First-principles data

Q: What does PBEsol give for Hf4ScNb11C16 (Immm, No. 71)?
A: The density of states within about 0.4 eV of the Fermi level is 0.314 states/eV per atom.